Simulation summary

## gas-phase reaction AsH2(NCO) → AsH + HNCO
PBE0-D3(BJ) results
remark: not checked against measurements; the products need a change of spin
ΔH‡_298K for a single step: 205.0 kJ/mol
entropy of activation at 298 K and 1 bar (one step): 1 J/(mol K)

## La3Ni3Zn (space group Cmcm), r2SCAN-optimized geometry with lattice parameters a < b < c
r²SCAN + SOC results
ρ₀λ product along a (constant mean free path approximation): 15.4 ×10⁻¹⁶ Ω m²
b-axis ρ₀λ figure of merit in the constant-mean-free-path approximation: 28.9 ×10⁻¹⁶ Ω m²
c-axis ρ₀λ figure of merit in the constant-mean-free-path approximation: 22.8 ×10⁻¹⁶ Ω m²
ratio λ/⟨σ⟩ of mean free path to direction-averaged conductivity (constant λ): 20.9 ×10⁻¹⁶ Ω m²

## amorphous In-Ga-Zn oxide (In:Ga:Zn = 1:1:4), Zn atom (bonded to 4 O; to 5 O without the defect; 3.89 Å from the defect) at an O vacancy holding two H (charge 0; as two H on metals; the missing O was bonded to 1 In and 3 Zn; nearest metals Zn at 1.9 Å, Zn at 2.1 Å, Zn at 2.3 Å, In at 2.6 Å and Zn at 3.1 Å)
r2SCAN meta-GGA results
remark: such values missed their lab check; a learned potential made the glass
C_Q (e²qQ/h) of ⁶⁷Zn: -13.5 MHz
η_Q: 0.79

## InGaZnO4 (space group P2/m), Fe on Ga's site, Ga and Zn ordered in rows, charge +1, spin 2, about Cs symmetry, nucleus: Zn with 4 O at 1.97 to 2.00 Å, 3.33 Å from the atom with the most spin, mean of 2 alike
r²SCAN on HSE06 geometries results
remark: the isotropic part lacks core polarization
isotropic hyperfine coupling constant of ⁶⁷Zn: 1.76 MHz
⁶⁷Zn anisotropic hyperfine constant b (A∥ = a + 2b): 0.37 MHz

## amorphous MoO3 with 4.1 OH per nm² (a model of molybdenum's native oxide) versus amorphous SiO2 with 4.1 OH per nm², initial uptake of tetraisopropoxohafnium with no inhibitor, precursor at 10 Pa
transition-state theory on rev-vdW-DF2//r²SCAN+rVV10 (no better than guessing on published processes) results
remark: this method missed its lab check on sticking probabilities; first steps on ideal surfaces, not a film's selectivity; one patch of a glass that a learned potential made; the slab has a lower form; this approach missed its lab check on selectivity; uptake on oxidised Mo may be too high
log₁₀ of the uptake-rate ratio of oxidized Mo to SiO2 at 150 °C: 0.0
log₁₀ of the uptake-rate ratio of oxidized Mo to SiO2 at 250 °C: 0.0
log₁₀ of the uptake-rate ratio of oxidized Mo to SiO2 at 350 °C: 0.2

## free-standing (001) slab of polar orthorhombic (Pca21) HfO2 with 4 cation layers, polar axis [001], no adsorbates, faces labeled by the initial (as-cut) polarization direction
r²SCAN+rVV10 results
remark: not checked against measurements; the film left that phase as it relaxed, and what it became depends on the search
mean cation–O bond length for 2-coordinate O on the positively polarized surface: 2.02 Å
mean Bader charge of 2-coordinate oxygen at the positively polarised face: -1.28 e
mean cation–O bond length for 3-coordinate O on the positively polarized surface: 2.08 Å
mean Bader charge of 3-coordinate oxygen at the positively polarised face: -1.32 e

## bare TiSi2 (001) substrate (C54 phase), C atom (in C3H9Si; bonded to 3 H and Si, and to Ti of the surface) of reacted SiMe3Cl (split into C3H9Si (on Si and Ti) and Cl (on Ti)), adsorption density 0.64 nm⁻²
PBEsol ΔSCF on r²SCAN+rVV10 geometries results
remark: not checked against measurements; the thin slab distorts; the surface is metastable, as it has a lower form; other products may be lower
C 1s XPS chemical shift vs. C bonded to 3 H and Si in TMCS vapor with the work function of the adsorbate-free surface added: -1.80 eV

## gaseous AlH(NMe3), name: hydrido(trimethylamine)aluminium
ωB97M-V//ωB97X-D3(BJ) results
remark: not checked against measurements; more diffuse functions might bind the anion more; the ion is at best metastable
vertical detachment energy of the anion (weakly bound fragments): 0.13 eV

## an interstitial O2 molecule in amorphous In-Ga-Zn oxide (In:Ga:Zn = 3:2:1), at a site beside a void where it rests at charge 0 as a triplet O2 molecule, with O bonded to no metal, and O bonded to no metal
HSE06 hybrid DFT results
remark: a learned potential made the glass; not checked against measurements, and a related check on crystals missed; one site in one model
(0/-) thermodynamic transition level below the conduction band edge: -0.22 eV

## polar orthorhombic Hf0.5Zr0.5O2 (space group 29) with cation-site Sm at 6.25% and compensating O vacancies on 1.56% of the O sublattice, stress-free, one Hf15Zr15Sm2O63 SQS, homogeneous ferroelectric reversal along the tetragonal-mediated path
DFT (PBEsol) results
remark: not checked against measurements; the tetragonal structure is distorted
transition-state energy for polarization switching, relative to the initial polar state: 49.3 meV per formula unit
ΔE between final and initial polarization states, E_final − E_initial, with dopants kept on their original sites: 23.9 meV per formula unit
P_sp (half the switching charge along c): 48.9 μC/cm²

## the gas-phase reaction cyclo[C(CHCH2)CHCHCHCHCH] → cyclo[C(CCH)CHCHCHCHCH] + H2
PBE0-D3(BJ) results
remark: not checked against measurements
reaction enthalpy at 298 K: 193.9 kJ/mol
reaction entropy at 298 K and 1 bar: 117 J/(mol K)

## CuAl2 (space group I4/mcm), free-standing 0.57 nm thick (110) film, 5 atomic layers, both faces Al-terminated and cut 1.35 Å above the next Al layer, with 4.9 N atoms/nm² adsorbed in an ordered layer on the top face, 300 K, current along [001]
r2SCAN meta-GGA results
remark: not checked against measurements
ballistic conductance per unit width G/W: 4.20 G₀/nm
ballistic conductance normalised to cross-sectional area: 0.576 ×10¹⁵ S/m²
ballistic G/A as a fraction of the bulk value: 0.517
σ/σ_bulk (same constant τ): 0.216
ballistic conductance relative to the clean film along the same crystal direction: 0.647

## amorphous In-Ga-Zn oxide (In:Ga:Zn = 3:1:2), O atom (bonded to 2 In and 1 Ga at 1.87 to 2.12 Å), defect-free, quenched sample 6
LAK on r²SCAN geometries results
remark: such values missed their lab check; a learned potential made the glass
¹⁷O QCC (C_Q): 4.29 MHz

## a-InGaZnO (In:Ga:Zn = 1:3:2), Zn atom (neighbours O at 1.91, 1.99, 2.04 and 2.15 Å; H at 1.71 Å; nearest metal Ga at 2.98 Å; 1.71 Å from the defect) at interstitial H (charge 0; as H on metal; nearest metals Zn at 1.7 Å, Zn at 1.9 Å, Zn at 2.7 Å, In at 2.8 Å and Zn at 2.8 Å)
r2SCAN meta-GGA results
remark: a learned potential made the glass; the isotropic part lacks core polarization; this form is never the stable one in HSE06
⁶⁷Zn isotropic hf coupling: -2.9 MHz
⁶⁷Zn hyperfine principal value (smallest in magnitude): -11.1 MHz
intermediate-magnitude ⁶⁷Zn A-tensor principal component: -15.7 MHz
largest-magnitude principal value of the ⁶⁷Zn hyperfine tensor: 18.2 MHz

## the gas-phase dissociative electron attachment e⁻ + InMe(OSiMe3) → InMe + OSiMe3⁻
r²SCAN-D4//ωB97X-D3(BJ) results
remark: not checked against measurements
thermochemical threshold at 0 K: -0.05 eV

## reaction SbOF(g) → SbO(g) + F(g)
r²SCAN-D4//ωB97X-D3(BJ) results
remark: not checked against measurements
bond dissociation energy at 0 K: 4.70 eV

## gas-phase dissociative ionization e⁻ + GeHMe3 → GeHMe2 + CH3⁺ + 2 e⁻
ωB97M-V//ωB97X-D3(BJ) results
remark: not checked against measurements
thermochemical threshold at 0 K: 13.13 eV

## aqueous conversion of [Ni(H2PO4)2(H2O)4] (octahedral, triplet, ligand bound by 2 phosphoryl O, protonated at phosphoryl O ×4) to [Ni(H2PO4)2(H2O)3] (octahedral, triplet, ligand bound by 3 phosphoryl O, protonated at phosphoryl O ×4), balanced by liquid water; ligand, in any protonation state: phosphate
PBE0-D3(BJ)/SMD//B3LYP-D4 with no outer waters results
remark: not checked against measurements
standard free energy change ΔG° at 25 °C: 17.8 kJ/mol

## amorphous SiO2 with a surface OH density of 4.1 nm⁻², C atom (in a molecule with no bond to the surface; bonded to 3 H and C) of intact adsorbed BuSH, adsorption density 0.69 nm⁻²
r²SCAN ΔSCF on r²SCAN+rVV10 geometries results
remark: its lab check passed, but had no case like this; one small patch, and a learned potential made the glass; the surface is metastable, as it has a lower form
BE(C 1s) relative to E_vac of the surface prior to adsorption (single-line experimental calibration): 289.52 eV

## adsorbed silver cluster of 6 atoms on clean distorted cubic TaN(100), no reaction with the surface
DFT (PBEsol) results
remark: the same calculation in r2SCAN+rVV10 missed its lab check; a soft, vacancy-free slab, unlike the real crystal
energy of the heaped or upright form less the flat-lying form: 0.43 eV

## Al(CH3)3 adsorbate on Ru(10-15)
rev-vdW-DF2 results
remark: this method missed its lab check on binding energies; some starts fell apart, so it may be short-lived
harmonic Gibbs free energy of adsorption at 10 Pa and 200 °C: -1.36 eV
harmonic Gibbs free energy of adsorption at 10 Pa and 300 °C: -1.09 eV
harmonic Gibbs free energy of adsorption at 10 Pa and 400 °C: -0.83 eV

## gas-phase reaction Se(iPr)Cl → SeCl + iPr
PBE0-D3(BJ) results
bond dissociation enthalpy, ΔH_298: 243.6 kJ/mol
reaction entropy at 298 K and 1 bar: 177 J/(mol K)

## anatase (titanium(IV) oxide), iron dopant on a titanium site (Fe_Ti), charge 0, spin 2, about D2d symmetry, nucleus: O with 3 Ti at 1.88 to 2.01 Å, 4.27 Å from the atom with the most spin, mean of 4 alike
r²SCAN on HSE06 geometries results
¹⁷O quadrupole coupling constant: -1.03 MHz
site spin magnetisation (Voronoi-cell integration): 0.003 electrons

## Hf(NMe2)4 adsorbed on hydroxylated β-Ga2O3(010), with 5.8 terminal OH and 5.8 bridging OH per nm², coverage 0.73 per nm², intact
r²SCAN+rVV10 results
remark: not checked against measurements; at best metastable, as a reacted form is lower in r2SCAN+rVV10
electronic adsorption energy ΔE_ads, exothermic negative: -1.81 eV

## wurtzite GaN with 25% Ca and 25% Ti on the cation sublattice, σ = 0, single SQS configuration, Ga24Ca12Ti12N48
r²SCAN+rVV10 results
ECN of N: 3.3
average bond length l_av of N: 1.965 Å

## As dangling bond (backed by one As, one Ga and one In) with added H near the interface of Al2O3 on As-terminated In0.5Ga0.5As(001), 0.9 Å deep in In0.5Ga0.5As, interface 1, top As-terminated In0.5Ga0.5As(001)/Al2O3 interface
HSE06 hybrid DFT results
remark: one site in one model; a metastable level; a lower structure may be missing; includes a wider rearrangement of the stack; the defect moves or rebonds away from this site; this method missed its lab check
ε(-1/-2) − E_VBM, In0.5Ga0.5As: 0.03 eV

## HF-mediated Si–O bond hydrolysis in Si(OSiH3)F2–OSiH3 (SiO2 cluster model) in water, 1 M etchant, 3 more waters treated explicitly, associative channel
LC-ωPBE-D3(BJ)/SMD//B3LYP-D4 results
remark: this method missed its lab check; the change with temperature is unreliable
log10 of the reaction rate per bond in 1/s from the Eyring equation at 80 °C with 1 M etchant: 2.0

## AlAs (110) surface, otherwise clean, reaction AsH3(g) + CH3* → AsH2* + CH4(g) (exchange with a surface group; the molecule's H atom bonds to the surface group's C atom, and the rest of the molecule stays on the surface) at a surface Al atom, adjacent As-H group, surface supercell of 1.36 nm²
transition-state theory on ωB97M-V//r²SCAN+rVV10 results
remark: not checked against measurements; the barrier may be largely the molecule's release from another site
log10 r (r in s⁻¹ per free site), from the gas phase at 1 Torr and 400 °C: -6.4
log10 r (r in s⁻¹ per free site), from the gas phase at 1 Torr and 550 °C: -4.9
log10 r (r in s⁻¹ per free site), from the gas phase at 1 Torr and 700 °C: -3.8
log10 of the surface reaction rate constant in s⁻¹, starting from the adsorbed state, at 400 °C: -2.5
log10 of the surface reaction rate constant in s⁻¹, starting from the adsorbed state, at 550 °C: 0.1
log10 of the surface reaction rate constant in s⁻¹, starting from the adsorbed state, at 700 °C: 1.9

## a-InGaZnO (In:Ga:Zn = 4:1:1), O atom (bonded to 2 In and 1 Ga; 2.40 Å from the defect) at an O vacancy holding two H (charge +2; as one H on metal and a hydroxyl; the missing O was bonded to 2 In, 1 Ga and 1 Zn; nearest metals In at 1.6 Å, Ga at 2.4 Å, In at 2.5 Å, Zn at 2.8 Å and In at 3.7 Å)
r2SCAN meta-GGA results
remark: such values missed their lab check; a learned potential made the glass
¹⁷O QCC (C_Q): 6.09 MHz
η_Q: 0.29

## the reaction cyclo[CH(O)CHCHCHCHCH]* → CHCHCHCHCHCHO* on Rh(111)
r²SCAN+rVV10//rev-vdW-DF2 results
remark: not checked against measurements; the slab's lower magnetic state isn't used
ΔE of reaction with adsorbates at infinite separation: -0.19 eV

## antipolar o-Hf0.5Zr0.5O2 (201) film (Pbca, freestanding, 7 cation layers thick), pristine surface, alternating planes of hafnium and zirconium, indexed using lattice parameters 10.0, 5.2 and 5.1 Å
r²SCAN on r²SCAN+rVV10 geometries results
remark: not checked against measurements
E_surf (mean of both faces): 1.61 J m⁻²
energy difference E − E_m (m: bulk monoclinic P21/c phase): 577.7 meV per cation
ΔE_bulk of the parent phase relative to the m-phase (P21/c): 40.9 meV per cation
abs(E_vac(top face) − E_vac(bottom face)): 0.04 eV

## bare monoclinic ZrO2(-111), etch step *Zr + *OH + HBr(g) → *Zr-Br + H2O(g) (HBr turning OH into H2O; once the site has reacted with 1 HBr), 1.33 nm² cell
HSE06-D3(BJ)//r²SCAN+rVV10 results
remark: not checked against measurements
ΔE_ads before reaction (negative if bound): -0.49 eV
E_rxn, isolated reactants to isolated products: -0.55 eV
reaction energy to the adsorbed products, referenced to the separated reactants, excluding desorption: -0.98 eV
energy change on desorption of the gaseous product: 0.43 eV